DFT results

r²SCAN gives Ti8C2N3 [C2/m] an average volume per atom of 11.8 A^3/atom.

r2SCAN+rVV10 gives MoNbCo2S6 [R-3m] an average volume per atom of 16.3 A^3/atom.

r²SCAN predicts that PdHf2O5 [P2/m] has an average volume per atom of 12.6 A^3/atom.

r²SCAN predicts that Cu5Si3 [P21/m] has an average volume per atom of 13.7 A^3/atom.